Relaxed structures from a DFT study of these cases:
- an O vacancy with added F near the interface of amorphous ZrO2 on amorphous Al2O3
- an O vacancy near the interface of amorphous ZrO2 on amorphous Al2O3

They can include metastable forms and reference structures, such as a clean host or a free molecule. Learned potentials proposed many of the starting structures, and made any amorphous part.

A periodic cell (Al52FO157Zr40, charge +1), relaxed in r2SCAN:
250
Lattice="11 0 0 0 11 0 0 0 23.5601" pbc="T T T"
O 0.658 4.535 0.131
Zr 10.973 6.593 0.135
Al 3.234 7.156 0.084
Zr 4.57 2.271 0.423
Zr 1.068 9.495 0.381
O 9.562 3.12 0.509
O 3.683 5.425 0.531
O 7.064 7.266 0.548
O 2.257 0.181 0.576
Zr 8.091 1.803 0.808
O 10.066 8.325 1.012
Zr 8.009 8.954 1.009
Zr 4.452 10.003 1.052
O 1.618 7.562 1.272
O 4.334 7.783 1.417
O 8.574 10.963 1.43
O 7.387 4.976 1.603
O 0.801 1.966 1.656
O 6.289 9.841 1.741
Zr 5.298 5.808 1.886
O 4.317 1.079 1.991
O 4.95 3.683 2.01
O 10.175 5.904 2.098
Zr 10.968 3.832 2.151
O 0.719 9.816 2.393
O 6.94 1.624 2.596
O 3.284 9.88 2.703
Zr 2.048 0.616 2.759
Zr 10.576 8.059 3.035
O 1.585 4.348 3.057
O 8.473 8.932 3.084
Zr 2.907 7.94 3.245
Zr 8.24 5.34 3.399
O 3.879 6.153 3.368
O 6.593 6.693 3.39
Zr 7.417 10.784 3.451
Zr 5.167 2.395 3.585
O 9.467 3.623 3.579
O 1.182 7.06 3.956
O 3.277 1.613 4.104
O 9.066 0.754 4.202
O 6.907 3.919 4.224
O 9.345 6.959 4.394
O 6.03 9.56 4.442
O 0.967 0.756 4.473
Zr 2.626 4.997 4.609
O 4.37 3.916 4.712
Zr 7.425 7.948 4.859
Zr 8.333 2.514 5.025
O 10.868 8.975 4.954
O 3.393 8.408 5.132
O 6.48 1.439 5.158
Zr 10.396 10.844 5.519
O 1.752 3.398 5.613
O 8.43 9.699 5.621
O 7.474 5.974 5.719
Zr 2.35 1.424 5.965
Zr 5.773 4.752 6.01
Zr 10.915 7.153 6.022
Zr 4.755 9.434 6.133
O 1.585 5.902 6.201
O 4.164 0.406 6.256
O 10.037 1.98 6.311
O 10.157 5.213 6.303
O 4.135 5.922 6.477
O 7.686 3.462 6.716
O 6.491 8.296 6.651
O 1.332 10.861 6.77
O 4.817 3.232 7.212
Zr 0.699 4.114 7.197
Zr 5.768 1.398 7.411
Zr 8.442 5.279 7.516
O 1.069 8.059 7.477
Zr 7.834 9.656 7.569
O 9.943 10.443 7.561
O 7.8 0.791 7.667
O 9.305 7.393 7.65
Zr 2.853 6.872 7.753
O 1.613 2.357 7.895
O 5.841 10.338 7.906
O 6.386 5.257 8.015
O 3.76 8.72 7.981
Zr 9.538 1.619 8.266
O 9.936 3.748 8.417
Zr 0.789 9.874 8.426
O 1.507 5.388 8.594
O 4.015 0.967 8.828
Zr 5.059 4.168 9.059
O 6.199 2.402 9.216
O 4.108 6.033 9.424
O 0.056 0.744 9.454
O 8.445 9.345 9.522
Zr 4.375 10.014 9.535
O 8.576 5.64 9.563
Zr 2.335 1.743 9.724
O 2.244 10.388 9.819
O 3.138 3.654 9.893
Zr 9.498 7.515 9.875
O 0.076 8.778 10.09
O 9.04 2.181 10.247
O 5.856 8.465 10.178
O 2.272 7.372 10.26
Zr 9.563 4.155 10.549
Zr 2.005 5.333 10.573
O 5.949 10.948 10.633
O 0.607 3.673 10.745
Zr 5.759 1.868 11.147
O 5.666 4.016 11.091
O 10.659 6.077 11.06
Zr 4.546 7.202 11.06
Zr 7.344 9.61 11.226
Zr 10.297 0.794 11.402
O 3.843 1.553 11.41
O 3.728 9.053 11.419
O 1.418 1.428 11.623
O 8.508 7.839 11.602
Zr 1.617 8.954 11.558
O 8.372 0.271 12.081
O 8.343 4.343 12.204
O 3.291 5.883 12.187
O 6.25 6.498 12.218
Al 6.602 4.769 12.321
Al 0.88 3.056 12.418
O 10.96 10.158 12.374
Al 2.825 1.188 12.841
O 10.394 2.195 12.867
Al 10.773 6.256 12.851
O 1.173 7.391 12.922
O 6.556 2.029 12.997
Al 7.603 7.319 13.119
O 0.696 4.738 13.153
O 6.981 9.059 13.179
O 2.189 10.463 13.31
O 2.261 2.841 13.541
Al 8.166 1.16 13.676
O 9.125 6.278 13.693
Al 2.734 6.591 13.742
O 4.301 0.601 13.791
O 6.659 4.558 14.085
O 3.57 8.155 14.095
Al 0.372 10.559 14.128
Al 8.452 4.46 14.222
Al 5.641 1.492 14.426
Al 3.591 9.992 14.396
O 9.573 0.25 14.582
O 8.621 2.701 14.552
O 4.411 5.812 14.686
O 6.954 0.368 14.826
Al 1.522 4.074 14.8
O 6.763 7.345 14.936
Al 6.84 9.578 14.871
O 0.843 1.116 15.053
Al 10.251 2.094 15.102
O 0.449 9.173 15.131
O 1.97 5.817 15.195
Al 4.87 7.491 15.174
Al 5.422 4.555 15.333
O 10.809 3.882 15.434
O 5.151 9.409 15.475
O 5.236 2.74 15.643
O 8.27 9.176 15.864
O 3.12 10.838 15.916
O 8.427 5.182 15.993
Al 8.161 7.334 16.133
Al 2.171 1.327 16.189
O 2.338 3.18 16.156
Al 9.159 10.72 16.379
O 9.917 7.079 16.463
Al 10.258 5.206 16.616
Al 10.915 8.509 16.567
O 9.807 1.479 16.718
O 4.093 7.294 16.84
Al 2.425 6.15 16.91
O 5.823 4.919 17.071
Al 4.3 10.291 17.174
Al 5.532 2.33 17.415
F 1.553 7.948 17.398
Al 7.603 4.714 17.529
O 0.782 5.581 17.489
O 10.351 9.895 17.535
O 7.231 2.905 17.619
O 5.363 0.634 17.655
O 7.235 7.146 17.659
O 7.991 0.146 17.756
Al 8.579 1.816 17.842
O 2.519 1.521 17.896
Al 2.527 3.34 17.956
Al 5.471 7.57 17.98
O 3.203 5.084 18.074
O 9.614 4.459 18.155
O 5.436 9.281 18.157
O 2.882 10.062 18.342
O 4.422 3.107 18.621
Al 4.907 4.916 18.674
Al 6.725 10.393 18.753
Al 2.06 8.721 18.97
O 1.127 3.532 19.089
Al 0.17 5.052 19.174
Al 10.578 10.458 19.248
O 7.565 5.168 19.261
Al 2.631 0.522 19.426
O 9.15 2.164 19.428
O 5.177 6.565 19.354
Al 7.913 7.055 19.423
O 9.624 6.957 19.65
O 7.556 8.971 19.586
O 0.799 0.645 19.668
O 0.508 9.011 19.684
Al 8.788 3.949 19.843
O 1.08 6.315 20.101
O 2.966 7.979 20.211
O 6.631 0.499 20.255
Al 0.901 2.309 20.362
O 2.666 2.015 20.457
O 5.285 4.447 20.483
O 9.394 10.829 20.493
Al 3.899 3.224 20.608
Al 10.913 7.595 20.569
Al 8.197 1.337 20.728
O 3.69 10.655 20.717
O 10.263 4.333 20.754
Al 2.628 6.341 21.007
O 7.798 3.118 21.105
O 7.154 7.066 21.109
Al 5.654 6.125 21.183
O 2.898 4.555 21.326
Al 7.187 8.811 21.303
Al 5.21 0.328 21.435
Al 3.918 8.915 21.415
O 4.995 2.254 21.618
O 5.604 9.429 21.698
Al 6.314 3.506 21.868
O 4.258 6.989 21.937
O 0.364 2.422 22.075
Al 9.497 10.641 22.242
O 0.03 8.111 22.261
O 8.418 1.016 22.477
Al 10.286 3.88 22.548
O 8.352 9.321 22.534
O 6.337 5.13 22.594
O 1.883 6.379 22.648
O 9.344 5.534 22.941
O 0.012 10.974 23.037
Al 2.419 4.568 23.108
O 3.057 8.955 23.053
O 5.017 0.377 23.216
O 2.688 2.796 23.418
Al 1.197 1.553 23.477
O 6.518 2.729 23.515
Al 7.693 5.723 23.554

A periodic cell (Al52FO157Zr40, charge +2, net moment 1 μB), relaxed in r2SCAN:
250
Lattice="11 0 0 0 11 0 0 0 23.5601" pbc="T T T"
Al 3.268 7.135 0.123
O 0.7 4.497 0.151
Zr 0.012 6.55 0.197
Zr 4.609 2.221 0.432
Zr 1.1 9.468 0.4
O 9.593 3.083 0.532
O 7.071 7.219 0.526
O 2.304 0.144 0.582
O 3.724 5.404 0.559
Zr 8.118 1.764 0.842
O 10.073 8.28 1.053
Zr 8.009 8.9 1.068
Zr 4.469 9.974 1.081
O 1.651 7.552 1.297
O 4.367 7.769 1.443
O 8.606 10.912 1.397
O 7.432 4.949 1.607
O 0.843 1.938 1.651
O 6.305 9.816 1.779
Zr 5.348 5.774 1.891
O 4.338 1.04 2.001
O 4.989 3.643 2
O 10.203 5.85 2.108
Zr 10.998 3.785 2.173
O 0.728 9.824 2.394
O 6.955 1.585 2.596
O 3.302 9.853 2.746
Zr 2.071 0.596 2.767
O 1.623 4.321 3.054
Zr 10.618 8.071 3.06
O 8.483 8.924 3.118
Zr 2.961 7.914 3.292
Zr 8.289 5.328 3.407
O 3.931 6.129 3.384
O 6.638 6.687 3.377
Zr 7.42 10.757 3.493
Zr 5.187 2.361 3.587
O 9.495 3.598 3.589
O 1.218 7.073 3.938
O 3.296 1.588 4.114
O 9.087 0.748 4.168
O 6.936 3.903 4.215
O 9.38 6.953 4.395
O 0.975 0.763 4.465
O 6.015 9.531 4.455
Zr 2.666 4.964 4.603
O 4.404 3.884 4.7
Zr 7.443 7.929 4.872
Zr 8.353 2.495 5.019
O 10.873 8.975 4.967
O 6.497 1.407 5.144
O 3.41 8.337 5.222
Zr 10.404 10.852 5.5
O 1.788 3.388 5.635
O 8.418 9.72 5.604
O 7.516 5.963 5.696
Zr 2.353 1.417 5.971
Zr 5.824 4.734 5.976
Zr 10.91 7.14 6.033
O 1.598 5.905 6.151
Zr 4.772 9.446 6.153
O 4.166 0.417 6.285
O 10.034 1.97 6.277
O 10.184 5.175 6.289
O 4.159 5.887 6.442
O 7.697 3.45 6.717
O 6.505 8.305 6.667
O 1.317 10.867 6.761
O 4.85 3.251 7.193
Zr 0.732 4.132 7.205
Zr 5.764 1.422 7.423
O 1.098 8.089 7.429
Zr 8.48 5.251 7.526
O 7.787 0.811 7.647
Zr 2.89 6.914 7.625
O 9.356 7.341 7.635
Zr 7.818 9.699 7.56
O 9.929 10.458 7.556
O 1.579 2.338 7.914
O 5.827 10.359 7.932
O 6.413 5.306 7.969
O 3.758 8.747 7.99
Zr 9.55 1.623 8.244
O 10.004 3.747 8.428
Zr 0.749 9.875 8.409
O 1.535 5.487 8.539
O 3.982 1.008 8.879
Zr 5.092 4.233 9.022
O 6.173 2.433 9.223
O 4.073 6.081 9.442
O 0.009 0.753 9.51
O 8.403 9.307 9.488
Zr 4.329 10.063 9.539
O 8.579 5.595 9.561
Zr 2.262 1.792 9.769
O 3.208 3.659 9.782
O 2.19 10.421 9.83
Zr 9.471 7.462 9.864
O 0.062 8.732 10.015
O 8.926 2.185 10.124
O 5.793 8.502 10.187
O 2.285 7.43 10.375
Zr 2.121 5.351 10.465
O 0.809 3.739 10.634
Zr 9.601 4.073 10.589
O 5.856 10.971 10.682
Zr 5.651 1.908 11.114
O 5.59 4.066 11.073
O 10.643 6.077 11.059
Zr 4.464 7.298 11.099
Zr 7.307 9.63 11.177
Zr 10.189 0.878 11.438
O 3.73 1.608 11.454
Zr 1.568 9.051 11.494
O 3.696 9.158 11.492
O 8.46 7.835 11.575
O 1.297 1.458 11.755
O 8.234 0.356 11.948
O 8.248 4.498 12.152
O 10.17 2.751 12.273
Al 6.518 4.851 12.274
O 3.231 5.942 12.274
O 6.143 6.578 12.264
O 10.944 10.14 12.282
Al 0.875 3.202 12.352
Al 10.708 6.312 12.819
Al 2.749 1.246 12.902
O 6.495 2.115 12.964
O 1.006 7.545 13.016
Al 7.574 7.359 13.093
O 0.661 4.837 13.214
O 7.012 9.101 13.167
O 2.131 10.467 13.395
Al 8.14 1.352 13.521
O 2.219 2.936 13.521
O 9.094 6.343 13.711
Al 2.467 6.729 13.668
O 4.246 0.667 13.848
O 9.828 0.748 13.889
O 6.626 4.617 14.038
Al 0.332 10.682 14.031
Al 8.419 4.554 14.086
O 3.539 8.111 14.169
Al 5.655 1.509 14.415
Al 3.602 10.01 14.407
O 8.677 2.843 14.477
O 7.07 0.46 14.742
Al 1.547 4.098 14.801
Al 6.907 9.694 14.823
O 6.794 7.297 14.9
O 0.89 1.198 15.061
Al 10.25 2.113 15.098
O 4.45 5.757 15.095
Al 4.995 7.57 15.127
O 1.989 5.862 15.196
Al 5.592 4.5 15.412
O 5.217 9.463 15.365
O 10.841 9.632 15.37
O 10.882 3.825 15.52
O 5.312 2.743 15.65
O 8.26 9.14 15.835
O 8.421 5.201 15.968
O 3.092 10.762 15.957
O 2.438 3.212 16.135
Al 8.211 7.253 16.075
Al 2.224 1.331 16.191
Al 3.259 6.02 16.448
O 10.023 7.025 16.424
O 9.678 1.226 16.527
Al 9.293 10.443 16.543
Al 10.209 5.119 16.594
Al 10.97 8.48 16.65
O 4.316 7.446 16.846
O 5.933 4.855 17.15
Al 4.316 10.288 17.222
Al 5.548 2.334 17.425
F 1.525 7.997 17.389
O 5.314 0.668 17.568
O 7.275 2.817 17.616
Al 7.697 4.629 17.56
O 0.655 5.571 17.603
O 7.376 7.127 17.675
Al 8.566 1.656 17.791
O 10.322 9.683 17.804
O 8.025 10.986 17.806
O 2.497 1.54 17.901
Al 2.582 3.369 17.939
O 3.303 5.122 17.936
Al 5.652 7.602 18.034
O 9.539 4.323 18.093
O 5.524 9.312 18.189
O 2.91 10.049 18.388
O 4.424 3.119 18.633
Al 4.978 4.908 18.713
Al 6.858 10.252 18.875
O 1.149 3.649 19.032
Al 2.118 8.659 18.972
Al 0.067 5.144 19.322
O 7.626 5.102 19.298
Al 2.625 0.527 19.443
O 9.18 2.026 19.373
O 5.295 6.557 19.365
Al 10.646 10.391 19.416
Al 8.019 6.938 19.474
O 0.793 0.674 19.678
O 9.775 6.77 19.662
O 7.658 8.831 19.662
Al 8.79 3.792 19.808
O 0.635 8.986 19.837
O 1.139 6.283 20.197
O 3.058 7.919 20.193
O 6.678 0.415 20.27
Al 0.88 2.373 20.337
O 2.647 2.057 20.42
O 5.317 4.423 20.492
Al 3.924 3.205 20.625
O 9.419 10.746 20.593
Al 8.242 1.243 20.741
O 10.269 4.191 20.731
Al 10.993 7.564 20.652
O 3.692 10.657 20.748
O 7.792 3.005 21.048
Al 2.7 6.319 21.059
Al 5.712 6.078 21.223
O 7.257 6.963 21.17
Al 5.239 0.282 21.442
O 2.945 4.534 21.354
Al 7.229 8.707 21.381
Al 3.942 8.891 21.419
O 5.017 2.202 21.599
O 5.638 9.371 21.648
Al 6.35 3.435 21.87
O 4.313 6.947 21.961
O 0.405 2.403 22.083
O 0.037 8.077 22.328
Al 9.495 10.607 22.357
O 8.437 0.997 22.502
Al 10.324 3.833 22.59
O 6.383 5.052 22.604
O 8.362 9.273 22.597
O 1.927 6.355 22.688
O 9.396 5.483 22.928
Al 2.463 4.54 23.14
O 3.093 8.92 23.058
O 0.048 10.953 23.064
O 5.063 0.318 23.223
O 2.736 2.762 23.419
Al 1.24 1.518 23.476
O 6.551 2.668 23.508
Al 7.737 5.68 23.549

A periodic cell (Al52FO157Zr40, net moment 1 μB), relaxed in r2SCAN:
250
Lattice="11 0 0 0 11 0 0 0 23.5601" pbc="T T T"
O 0.707 4.493 0.111
Al 3.261 7.133 0.107
Zr 0.033 6.555 0.167
Zr 4.623 2.232 0.438
Zr 1.099 9.463 0.392
O 9.606 3.076 0.491
O 3.726 5.41 0.544
O 6.986 7.206 0.456
O 2.307 0.147 0.571
Zr 8.134 1.761 0.83
O 10.147 8.329 1.004
Zr 8.035 8.775 1.133
Zr 4.481 9.965 1.061
O 1.695 7.539 1.249
O 4.367 7.774 1.423
O 8.573 10.906 1.419
O 0.838 1.928 1.646
O 7.426 4.967 1.577
O 6.304 9.782 1.763
Zr 5.358 5.811 1.886
O 4.374 1.055 2.004
O 4.988 3.669 1.987
Zr 10.986 3.793 2.148
O 10.27 5.839 2.097
O 0.766 9.808 2.384
O 6.987 1.661 2.603
O 3.326 9.87 2.729
Zr 2.063 0.586 2.761
O 1.629 4.284 3.039
Zr 10.557 8.031 3.046
O 8.516 9.024 3.189
Zr 8.332 5.398 3.347
Zr 2.922 7.932 3.259
O 3.917 6.16 3.372
O 6.648 6.742 3.361
Zr 7.392 10.789 3.397
Zr 5.173 2.417 3.596
O 9.484 3.583 3.552
O 1.227 7.019 3.916
O 3.282 1.604 4.106
O 6.925 3.97 4.211
O 9.006 0.712 4.281
O 9.385 6.965 4.433
O 0.956 0.748 4.462
O 6.066 9.612 4.498
Zr 2.623 5.007 4.571
O 4.378 3.935 4.696
Zr 7.448 7.964 4.906
Zr 8.336 2.538 5.011
O 10.946 8.97 4.964
O 6.428 1.518 5.179
O 3.411 8.396 5.173
Zr 10.4 10.813 5.531
O 1.777 3.412 5.627
O 7.496 6.021 5.747
O 8.531 9.57 5.736
Zr 2.321 1.433 5.955
Zr 5.822 4.772 5.972
Zr 10.91 7.163 6.055
O 1.595 5.928 6.168
Zr 4.752 9.469 6.154
O 4.134 0.44 6.299
O 10.053 2.013 6.287
O 10.176 5.187 6.292
O 4.169 5.943 6.462
O 7.701 3.483 6.714
O 6.469 8.339 6.69
O 1.305 10.877 6.78
O 4.84 3.283 7.19
Zr 0.718 4.139 7.198
Zr 5.758 1.45 7.385
Zr 8.48 5.274 7.55
O 1.097 8.107 7.457
O 7.79 0.825 7.602
Zr 7.8 9.713 7.605
O 9.937 10.492 7.609
Zr 2.882 6.918 7.662
O 9.387 7.315 7.7
O 1.587 2.353 7.914
O 5.812 10.402 7.943
O 6.42 5.315 7.992
O 3.746 8.771 7.987
Zr 9.553 1.639 8.234
O 10.003 3.763 8.448
Zr 0.76 9.888 8.448
O 1.529 5.474 8.546
O 3.981 1.033 8.909
Zr 5.093 4.238 9.018
O 6.18 2.437 9.204
O 4.081 6.083 9.424
O 0.03 0.788 9.523
O 8.406 9.31 9.516
Zr 4.319 10.079 9.541
O 8.577 5.596 9.6
Zr 2.249 1.799 9.776
O 3.209 3.666 9.797
Zr 9.479 7.458 9.906
O 2.195 10.434 9.852
O 8.925 2.181 10.128
O 0.066 8.735 10.052
O 5.795 8.513 10.165
O 2.292 7.432 10.328
Zr 2.116 5.349 10.478
Zr 9.599 4.066 10.613
O 0.81 3.731 10.654
O 5.843 10.971 10.706
Zr 5.633 1.916 11.09
O 5.607 4.069 11.069
O 10.658 6.082 11.097
Zr 4.48 7.292 11.076
Zr 7.293 9.627 11.2
Zr 10.191 0.865 11.441
O 3.719 1.626 11.469
O 3.694 9.141 11.488
O 8.457 7.858 11.609
Zr 1.572 8.984 11.554
O 1.29 1.451 11.772
O 8.233 0.343 11.953
O 8.255 4.485 12.171
O 3.259 5.916 12.21
O 6.166 6.577 12.227
O 10.169 2.731 12.282
Al 6.527 4.848 12.283
O 10.939 10.122 12.298
Al 0.877 3.183 12.371
Al 2.745 1.233 12.907
O 6.483 2.109 12.942
Al 10.768 6.297 12.867
O 1.129 7.468 13.04
Al 7.555 7.359 13.115
O 0.669 4.793 13.232
O 6.958 9.099 13.185
O 2.107 10.48 13.399
Al 8.12 1.343 13.523
O 2.223 2.909 13.552
O 9.106 6.347 13.714
O 4.246 0.633 13.839
Al 2.7 6.607 13.763
O 9.807 0.745 13.896
Al 0.314 10.693 14.039
O 6.625 4.631 14.052
Al 8.414 4.563 14.125
O 3.532 8.178 14.155
Al 5.631 1.522 14.394
Al 3.566 10.007 14.408
O 8.651 2.836 14.478
O 7.028 0.45 14.733
O 4.375 5.844 14.719
Al 1.534 4.071 14.835
O 6.739 7.319 14.93
Al 6.843 9.674 14.851
O 0.854 1.202 15.084
Al 10.221 2.129 15.105
O 1.96 5.828 15.235
Al 4.875 7.516 15.185
Al 5.418 4.594 15.31
O 10.819 9.642 15.371
O 10.856 3.834 15.525
O 5.168 9.45 15.471
O 5.237 2.799 15.568
O 8.228 9.159 15.836
O 3.041 10.756 15.944
O 8.446 5.219 15.974
Al 8.168 7.274 16.082
Al 2.195 1.318 16.209
O 2.409 3.183 16.176
O 9.961 7.079 16.407
O 9.634 1.228 16.521
Al 9.262 10.452 16.538
Al 10.296 5.208 16.618
Al 10.925 8.497 16.653
Al 2.469 6.124 16.928
O 4.134 7.322 16.878
O 5.861 4.893 17.058
Al 4.339 10.276 17.148
Al 5.524 2.357 17.323
F 1.569 8.031 17.331
O 5.306 0.686 17.425
O 7.259 2.841 17.523
Al 7.646 4.644 17.482
O 0.805 5.628 17.523
O 7.298 7.151 17.662
Al 8.508 1.648 17.772
O 10.313 9.712 17.804
O 7.991 10.974 17.808
O 2.5 1.498 17.917
Al 2.577 3.318 17.977
Al 5.538 7.573 18
O 9.658 4.397 18.115
O 3.246 5.084 18.1
O 5.504 9.297 18.186
O 2.945 10.041 18.361
O 4.448 3.089 18.584
Al 4.961 4.896 18.671
Al 6.859 10.206 18.895
Al 2.138 8.696 18.989
O 1.164 3.525 19.089
Al 0.183 5.045 19.188
O 7.618 5.087 19.214
O 9.143 2.046 19.33
Al 2.676 0.493 19.442
O 5.28 6.535 19.356
Al 7.983 6.949 19.437
Al 10.652 10.378 19.43
O 9.719 6.848 19.624
O 0.842 0.615 19.719
O 7.652 8.829 19.696
Al 8.833 3.837 19.778
O 0.634 8.956 19.803
O 1.142 6.25 20.135
O 6.676 0.419 20.248
O 3.067 7.9 20.171
O 2.722 1.995 20.445
Al 0.961 2.303 20.373
O 5.339 4.394 20.45
Al 3.962 3.186 20.612
Al 10.976 7.514 20.601
O 9.425 10.761 20.596
Al 8.248 1.255 20.726
O 10.281 4.24 20.725
O 3.731 10.609 20.728
Al 2.696 6.289 21.02
O 7.844 3.032 21.05
O 7.245 6.922 21.144
Al 5.7 6.047 21.195
O 2.97 4.509 21.34
Al 5.261 0.263 21.444
Al 7.242 8.658 21.422
Al 3.972 8.852 21.414
O 5.058 2.19 21.588
O 5.66 9.356 21.665
Al 6.381 3.416 21.858
O 4.316 6.935 21.933
O 0.42 2.389 22.076
O 0.049 8.044 22.273
Al 9.468 10.58 22.37
O 8.404 0.971 22.49
Al 10.331 3.847 22.547
O 6.366 5.028 22.579
O 1.937 6.341 22.647
O 8.375 9.225 22.63
O 9.388 5.497 22.936
O 3.104 8.916 23.032
Al 2.475 4.535 23.125
O 0.027 10.945 23.066
O 5.065 0.324 23.216
O 2.746 2.76 23.418
Al 1.243 1.517 23.482
O 6.568 2.666 23.507
Al 7.715 5.678 23.517
